Simulation summary

beta-gallium oxide (C2/m), bismuth at the gallium position (BiGa), Ga site, CN = 6 (O), d_avg = 2.00 Å, M = 1 μB (q = +1), 0 μB (q = 0) by DD-r2SCAN + one-dimensional multiphonon theory with HSE06 coupling (remark: the host also self-traps holes; such values missed their lab check badly, and real capture can be far faster) -> direct MPE hole capture cross section at 300 K (initial charge 0) 2e-24 cm²
aluminum nitride, interstitial hydrogen paired with beryllium at the aluminum position (Hᵢ–Be_Al), N↑ − N↓ equivalent to 1 μB at q = -1 and 0 μB at q = -2 by DD-r2SCAN + one-dimensional multiphonon theory with HSE06 coupling (remark: one charge is never the lowest (negative U); the pair isn't bound at some charges; such values missed their lab check badly, and real capture can be far faster) -> direct multiphonon electron capture cross-section at 300 K, charge state -1 3.2e-19 cm²
β-silicon nitride (P6₃/m), titanium at the silicon position paired with magnesium at the silicon position (TiSi–MgSi), spin state with total moment 0 μB for defect charge 0 and 1 μB for defect charge -1, metastable form of the defect at charge -1 by DD-r2SCAN + one-dimensional multiphonon theory with HSE06 coupling (remark: one vibration describes it poorly; the carrier changes its orbital on the way; other routes probably dominate; such values missed their lab check badly, and real capture can be far faster) -> direct MPE hole capture cross section at 300 K (initial charge -1) 4.4e-15 cm²
hafnium silicate (I4₁/amd), zinc at the hafnium position (ZnHf), N↑ − N↓ equivalent to 1 μB at q = +1 and 0 μB at q = 0 by HISS + one-dimensional multiphonon theory with HSE06 coupling (remark: the same atoms are lower as another defect; from an extrapolated curve; near or past the s-wave limit, so it only shows fast capture; such values missed their lab check badly, and real capture can be far faster) -> direct MPE hole capture cross section at 300 K (initial charge 0) 2.8e-14 cm²
wurtzite GaN (P63mc), As on N's site next to F on N's site, net spin 0 μB at charge +2 and 1 μB at charge +1, in a metastable form at charge +2 by DD-r2SCAN + one-dimensional multiphonon theory with HSE06 coupling (remark: one charge is never the lowest (negative U); one vibration describes it poorly; such values missed their lab check badly, and real capture can be far faster) -> direct MPE hole capture cross section at 300 K (initial charge +1) 1.2e-21 cm²
monoclinic hafnium oxide (P2₁/c), silicon at the hafnium position paired with carbon at the oxygen position (SiHf–CO), O site, CN = 3 (Hf), d_avg = 2.08 Å, M = 1 μB (q = +3), 0 μB (q = +2) by HISS + one-dimensional multiphonon theory with HSE06 coupling (remark: it has rearranged away from the named sites; other routes probably dominate; such values missed their lab check badly, and real capture can be far faster) -> direct multiphonon electron capture cross-section at 300 K, charge state +3 3.3e-19 cm²
4H-silicon carbide, missing silicon atom paired with titanium at the silicon position (VSi–TiSi), first defect on the hexagonal (h) and second on the cubic (k) Si site, net magnetic moment 3 μB when the charge is -1 and 2 μB when it is -2 by r2SCAN + one-dimensional multiphonon theory with HSE06 coupling (remark: the same atoms are lower as another defect; the spin is unsure; other routes probably dominate; such values missed their lab check badly, and real capture can be far faster) -> direct multiphonon electron capture cross-section at 300 K, charge state -1 7.1e-21 cm², direct MPE hole capture cross section at 300 K (initial charge -2) 1.9e-24 cm²
germanium, substitutional indium dopant paired with a substitutional indium dopant (InGe–InGe), N↑ − N↓ equivalent to 0 μB at q = 0 and 1 μB at q = -1 by r2SCAN + one-dimensional multiphonon theory with HSE06 coupling (remark: the pair isn't bound at some charges; from an extrapolated curve; other routes probably dominate; such values missed their lab check badly, and real capture can be far faster) -> direct MPE hole capture cross section at 300 K (initial charge -1) 3e-16 cm²
cubic indium oxide, gold at the indium position (AuIn), 6-coordinate In site, mean In–O bond length 2.19 Å, spin-only moments 1 μB (charge +1) and 0 μB (charge 0), charge +1 in a higher-lying local minimum by HISS + one-dimensional multiphonon theory with HSE06 coupling (remark: one charge is never the lowest (negative U); the host also self-traps holes; depends on where the coupling is taken; such values missed their lab check badly, and real capture can be far faster) -> direct MPE hole capture cross section at 300 K (initial charge 0) 3.5e-16 cm²
anatase titanium dioxide, cobalt at the titanium position (CoTi), N↑ − N↓ equivalent to 4 μB at q = -1 and 3 μB at q = -2 by DD-r2SCAN + one-dimensional multiphonon theory with HSE06 coupling (remark: from an extrapolated curve; such values missed their lab check badly, and real capture can be far faster) -> direct multiphonon electron capture cross-section at 300 K, charge state -1 5.2e-17 cm²
HZO (Pc), interstitial hydrogen paired with tungsten at the hafnium position (Hᵢ–W_Hf), spin state with total moment 2 μB for defect charge -1 and 1 μB for defect charge -2, metastable form of the defect at charge -1 by r2SCAN + one-dimensional multiphonon theory with HSE06 coupling (remark: such values missed their lab check badly, and real capture can be far faster) -> direct multiphonon electron capture cross-section at 300 K, charge state -1 1.3e-16 cm²
silicon, interstitial fluorine paired with interstitial carbon (Fᵢ–Cᵢ), N↑ − N↓ equivalent to 1 μB at q = 0 and 0 μB at q = -1 by HSE06 + one-dimensional multiphonon theory (remark: other routes probably dominate; such values missed their lab check badly, and real capture can be far faster) -> direct multiphonon electron capture cross-section at 300 K, charge state 0 1.1e-16 cm², direct multiphonon electron capture cross-section at 150 K, charge state 0 4.7e-17 cm², direct multiphonon electron capture cross-section at 450 K, charge state 0 2.5e-16 cm², electron capture coefficient Cn at 300 K by direct multiphonon capture, initial charge state 0 2.3e-09 cm³/s, activation energy of the electron capture cross-section near 300 K, charge state 0 0.05 eV
alpha-Al2O3 (R-3c), Pt on Al's site, net spin 1 μB at charge -4 and 0 μB at charge -5 by DD-r2SCAN + one-dimensional multiphonon theory with HSE06 coupling (remark: it has rearranged away from the named sites; one charge is never the lowest (negative U); the same atoms are lower as another defect; an unsure charge correction; one vibration describes it poorly; the repulsion is overstated; such values missed their lab check badly, and real capture can be far faster) -> direct multiphonon electron capture cross-section at 300 K, charge state -4 2.7e-20 cm²
rutile tin dioxide, missing tin atom (VSn), N↑ − N↓ equivalent to 1 μB at q = -3 and 0 μB at q = -4 by DD-r2SCAN + one-dimensional multiphonon theory with HSE06 coupling (remark: an unsure charge correction; the carrier changes its orbital on the way; such values missed their lab check badly, and real capture can be far faster) -> direct multiphonon electron capture cross-section at 300 K, charge state -3 3.5e-20 cm²
wurtzite ZnO (P63mc), Re on Zn's site, net spin 2 μB at charge +3 and 3 μB at charge +2 by HSE06 + one-dimensional multiphonon theory (remark: from an extrapolated curve; such values missed their lab check badly, and real capture can be far faster) -> direct multiphonon electron capture cross-section at 300 K, charge state +3 4.2e-14 cm², direct multiphonon electron capture cross-section at 150 K, charge state +3 7e-15 cm², electron capture coefficient Cn at 300 K by direct multiphonon capture, initial charge state +3 9.9e-07 cm³/s, activation energy of the electron capture cross-section near 300 K, charge state +3 0.05 eV
IGZO (P2/m), missing zinc atom paired with antisite gallium on the zinc sublattice (VZn–GaZn), ordered cations, spin moment of 1 μB in the 0 charge state and 0 μB in the -1 charge state by HISS + one-dimensional multiphonon theory with HSE06 coupling (remark: one charge is never the lowest (negative U); from an extrapolated curve; near or past the s-wave limit, so it only shows fast capture; such values missed their lab check badly, and real capture can be far faster) -> direct MPE hole capture cross section at 300 K (initial charge -1) 8.2e-14 cm²
alpha-quartz SiO2 (P3221), C on Si's site next to Ge on Si's site, net spin 0 μB at charge 0 and 1 μB at charge -1 by r2SCAN + one-dimensional multiphonon theory with HSE06 coupling (remark: one charge is never the lowest (negative U); one vibration describes it poorly; from an extrapolated curve; such values missed their lab check badly, and real capture can be far faster) -> direct multiphonon electron capture cross-section at 300 K, charge state 0 2.7e-18 cm²
zinc-blende GaAs (F-43m), Os on Ga's site, net spin 0 μB at charge +1 and 1 μB at charge 0 by HSE06 + one-dimensional multiphonon theory (remark: other routes probably dominate; such values missed their lab check badly, and real capture can be far faster) -> direct MPE hole capture cross section at 300 K (initial charge 0) 4.1e-22 cm², direct MPE hole capture cross section at 450 K (initial charge 0) 3.3e-20 cm², direct multiphonon rate coefficient for hole capture at T = 300 K into the defect with initial charge q = 0 6.3e-15 cm³/s, Ea(σp) near 300 K, q = 0 before capture 0.29 eV
indium phosphide, copper at the indium position (CuIn), N↑ − N↓ equivalent to 2 μB at q = 0 and 1 μB at q = -1 by HSE06 + one-dimensional multiphonon theory (remark: from an extrapolated curve; near or past the s-wave limit, so it only shows fast capture; such values missed their lab check badly, and real capture can be far faster) -> direct MPE hole capture cross section at 300 K (initial charge -1) 6.3e-14 cm², direct MPE hole capture cross section at 150 K (initial charge -1) 4.8e-14 cm², direct MPE hole capture cross section at 450 K (initial charge -1) 7.1e-14 cm², direct multiphonon rate coefficient for hole capture at T = 300 K into the defect with initial charge q = -1 8.9e-07 cm³/s, Ea(σp) near 300 K, q = -1 before capture 0.01 eV
A-type lanthanum oxide, native oxygen interstitial (Oᵢ), spin state with total moment 0 μB for defect charge 0 and 1 μB for defect charge -1, metastable form of the defect at charge -1 by DD-r2SCAN + one-dimensional multiphonon theory with HSE06 coupling (remark: one charge is never the lowest (negative U); from an extrapolated curve; such values missed their lab check badly, and real capture can be far faster) -> direct multiphonon electron capture cross-section at 300 K, charge state 0 8.1e-15 cm²
CuAu-I ordered InGaAs2 (P-4m2), Pd on Ga's site, net spin 0 μB at charge +1 and 1 μB at charge 0 by DD-r2SCAN + one-dimensional multiphonon theory with HSE06 coupling (remark: such values missed their lab check badly, and real capture can be far faster) -> direct MPE hole capture cross section at 300 K (initial charge 0) 1.7e-14 cm²
cubic scandium oxide (Ia3̄), zirconium at the scandium position (ZrSc), Sc site, CN = 6 (O), d_avg = 2.12 Å, M = 0 μB (q = +1), 1 μB (q = 0) by HISS + one-dimensional multiphonon theory with HSE06 coupling (remark: one charge is never the lowest (negative U); from an extrapolated curve; other routes probably dominate; such values missed their lab check badly, and real capture can be far faster) -> direct multiphonon electron capture cross-section at 300 K, charge state +1 6.2e-15 cm²
boron nitride (F4̄3m), carbon at the boron position (CB), N↑ − N↓ equivalent to 1 μB at q = 0 and 0 μB at q = -1 by HSE06 + one-dimensional multiphonon theory (remark: one charge is never the lowest (negative U); from an extrapolated curve; other routes probably dominate; such values missed their lab check badly, and real capture can be far faster) -> direct MPE hole capture cross section at 300 K (initial charge -1) 2.6e-17 cm², direct MPE hole capture cross section at 150 K (initial charge -1) 4.5e-17 cm², direct MPE hole capture cross section at 450 K (initial charge -1) 2.5e-17 cm², direct multiphonon rate coefficient for hole capture at T = 300 K into the defect with initial charge q = -1 3e-10 cm³/s, Ea(σp) near 300 K, q = -1 before capture -0.01 eV
rhombohedral lanthanum aluminate, Al-site Bi, M_tot = 1 μ_B at q = +1, M_tot = 0 μ_B at q = 0 by r2SCAN + one-dimensional multiphonon theory with HSE06 coupling (remark: one charge is never the lowest (negative U); other routes probably dominate; such values missed their lab check badly, and real capture can be far faster) -> direct multiphonon electron capture cross-section at 300 K, charge state +1 1.9e-21 cm²
argutite (germanium dioxide), nitrogen at the oxygen position (NO), spin state with total moment 1 μB for defect charge +4 and 0 μB for defect charge +3, metastable form of the defect at charge +3 by HISS + one-dimensional multiphonon theory with HSE06 coupling (remark: it has rearranged away from the named sites; the same atoms are lower as another defect; one charge is never the lowest (negative U); other routes probably dominate; depends on where the coupling is taken; such values missed their lab check badly, and real capture can be far faster) -> direct multiphonon electron capture cross-section at 300 K, charge state +4 1.4e-18 cm²